Calculated properties

ScPd8Bi2 in Immm was studied in r2SCAN, where its per-atom electron population of the occupied Sc(3d) states equals 1.6, its mean energy of the filled scandium 3d states measured from the Fermi level equals -2.85 eV, its per-atom electron population of the occupied Pd(4d) states equals 9.4, its mean energy of the filled palladium 4d states measured from the Fermi level equals -2.91 eV, its per-atom electron population of the occupied Bi(6s) states equals 1.7 and its mean energy of the filled bismuth 6s states measured from the Fermi level equals -11.47 eV.
SrNi2Ga3 in Cmcm was studied in r2SCAN, where its per-atom electron population of the occupied Ni(3d) states equals 8.9, its mean energy of the filled nickel 3d states measured from the Fermi level equals -2.02 eV, its per-atom electron population of the occupied Ga(4s) states equals 1.2, its mean energy of the filled gallium 4s states measured from the Fermi level equals -6.86 eV, its per-atom electron population of the occupied Ga(4p) states equals 2.5 and its mean energy of the filled gallium 4p states measured from the Fermi level equals -3.24 eV.
Within r2SCAN, Tl3HgCd2F9 in P-3m1 is found to have a per-atom electron population of the occupied Tl(6s) states of 1.9, a Tl 6s-band center vs. VBM (occupied states) of -2.53 eV, a per-atom electron population of the occupied Tl(6p) states of 0.4, a Tl 6p-band center vs. VBM (occupied states) of -2.83 eV, a per-atom electron population of the occupied Hg(5d) states of 9.9 and a Hg 5d-band center vs. VBM (occupied states) of -3.98 eV.
Ta2Ni in Fmmm was studied in r2SCAN, where its per-atom electron population of the occupied Ta(5d) states equals 4.1, its mean energy of the filled tantalum 5d states measured from the Fermi level equals -2.24 eV, its per-atom electron population of the occupied Ni(3d) states equals 8.8 and its mean energy of the filled nickel 3d states measured from the Fermi level equals -2.26 eV.
Within r2SCAN, Pt2SnBi in Pmmn is found to have a per-atom electron population of the occupied Pt(5d) states of 9.0, a mean energy of the filled platinum 5d states measured from the Fermi level of -3.57 eV, a per-atom electron population of the occupied Sn(5s) states of 1.5, a mean energy of the filled tin 5s states measured from the Fermi level of -7.86 eV, a per-atom electron population of the occupied Sn(5p) states of 2.5 and a mean energy of the filled tin 5p states measured from the Fermi level of -3.96 eV.
Ti8AgZn3 in P4/mmm was studied in r2SCAN, where its per-atom electron population of the occupied Ti(3d) states equals 3.0, its mean energy of the filled titanium 3d states measured from the Fermi level equals -1.41 eV, its per-atom electron population of the occupied Ag(4d) states equals 9.7, its mean energy of the filled silver 4d states measured from the Fermi level equals -5.42 eV, its per-atom electron population of the occupied Zn(3d) states equals 9.9 and its mean energy of the filled zinc 3d states measured from the Fermi level equals -7.35 eV.
V6RuIr5 in Cmmm was studied in r2SCAN, where its per-atom electron population of the occupied V(3d) states equals 3.8, its mean energy of the filled vanadium 3d states measured from the Fermi level equals -2.27 eV, its per-atom electron population of the occupied Ru(4d) states equals 7.3, its mean energy of the filled ruthenium 4d states measured from the Fermi level equals -2.82 eV, its per-atom electron population of the occupied Ir(5d) states equals 7.9 and its mean energy of the filled iridium 5d states measured from the Fermi level equals -3.59 eV.
Within r2SCAN, BaIr2GaP in I4mm is found to have a per-atom electron population of the occupied Ba(5p) states of 6.0, a mean energy of the filled barium 5p states measured from the Fermi level of -13.85 eV, a per-atom electron population of the occupied Ir(5d) states of 8.0, a mean energy of the filled iridium 5d states measured from the Fermi level of -3.25 eV, a per-atom electron population of the occupied Ga(4s) states of 1.5 and a mean energy of the filled gallium 4s states measured from the Fermi level of -6.55 eV.
Sc8CAs3Se3 in R-3m was studied in r2SCAN, where its per-atom electron population of the occupied Sc(3d) states equals 1.9, its mean energy of the filled scandium 3d states measured from the Fermi level equals -2.81 eV, its per-atom electron population of the occupied C(2p) states equals 3.5, its mean energy of the filled carbon 2p states measured from the Fermi level equals -2.78 eV, its per-atom electron population of the occupied As(4s) states equals 1.6 and its mean energy of the filled arsenic 4s states measured from the Fermi level equals -11.48 eV.
Within r2SCAN, Sc12Fe6Sb in Im-3 is found to have a per-atom electron population of the occupied Sb(5p) states of 4.1 and a mean energy of the filled antimony 5p states measured from the Fermi level of -3.52 eV.
Within r2SCAN, Pd4Au2Bi3 in C2/m is found to have a per-atom electron population of the occupied Bi(6p) states of 3.1 and a mean energy of the filled bismuth 6p states measured from the Fermi level of -3.80 eV.
CaMg30CoO32 in P4/mmm was studied in r2SCAN+U, where its per-atom electron population of the occupied Co(3d) states equals 7.2, its Co 3d-band center vs. VBM (occupied states) equals -2.30 eV, its per-atom electron population of the occupied O(2p) states equals 5.5 and its O 2p-band center vs. VBM (occupied states) equals -2.52 eV.
Within r2SCAN+rVV10, Rb2Bi2PaS6 in C2/m is found to have a per-atom electron population of the occupied Pa(5f) states of 1.8, a Pa 5f-band center vs. VBM (occupied states) of -1.23 eV, a per-atom electron population of the occupied S(3p) states of 4.7 and a S 3p-band center vs. VBM (occupied states) of -3.53 eV.
Within r2SCAN, CaZrSiO5 in C2/c is found to have a per-atom electron population of the occupied Zr(4d) states of 1.7, a Zr 4d-band center vs. VBM (occupied states) of -2.87 eV, a per-atom electron population of the occupied Si(3p) states of 0.9, a Si 3p-band center vs. VBM (occupied states) of -3.83 eV, a per-atom electron population of the occupied O(2p) states of 5.1 and an O 2p-band center vs. VBM (occupied states) of -2.03 eV.
Within r2SCAN, Ho3Ir3Ga8 in Immm is found to have a per-atom electron population of the occupied Ga(4p) states of 2.2 and a mean energy of the filled gallium 4p states measured from the Fermi level of -3.58 eV.
Within r2SCAN+rVV10, Tl4USe4 in C2/m is found to have a per-atom electron population of the occupied Tl(6s) states of 1.8, a Tl 6s-band center vs. VBM (occupied states) of -5.08 eV, a per-atom electron population of the occupied Tl(6p) states of 1.1, a per-atom electron population of the occupied U(6d) states of 2.3, a per-atom electron population of the occupied U(5f) states of 2.9 and a U 5f-band center vs. VBM (occupied states) of -0.80 eV.